Crystal & Symmetry & System & Method & Remark & Result \\
\hline
AgAlTeSe & Cc & - & r2SCAN+rVV10 and r2SCAN & - & vibrational frequency with the highest IR intensity 341 cm^-1; IR intensity of the most intense mode 255 km/mol; sum of infrared (IR) band intensities 963 km/mol; highest LO frequency of the IR-active modes 369 cm^-1 \\
YCuHfS₄ & Imma & positive charge carriers (holes) & r2SCAN + spin-orbit coupling & The undoped crystal's own electrons and holes change the coefficient by 10 μV/K or more up to 10¹⁹ per cm³ at 600 K and up to 10²⁰ at 900 K, and the second set's often at heavier doping and lower temperature too. Those values, of which some even have their sign reversed, hang on the gap, and on giving electrons and holes the same relaxation time. r2SCAN usually makes a gap too narrow. HSE06 gives these bands a gap of 0.99 eV & largest ratio of power factor to scattering time at 300 K 8.9 ×10¹⁰ W/(m K² s); largest ratio of power factor to scattering time at 600 K 24 ×10¹⁰ W/(m K² s); largest ratio of power factor to scattering time at 900 K 34 ×10¹⁰ W/(m K² s) \\